Q: What does G0W0+BSE give for ordered Zr0.5Ti0.25Hf0.25O2 (C222)?
A: The binding energy of the lowest direct exciton is 0.627 eV, the energy of the lowest bright exciton is 4.278 eV and the refractive index at 589 nm with excitons is 2.180.